First-principles data

1. Rb2TiBr4Cl2 [I4/mmm]: DFT-r2SCAN energy of mixing from Rb2TiBr6 and Rb2TiCl6 in the Fm-3m structure 2.244 meV/atom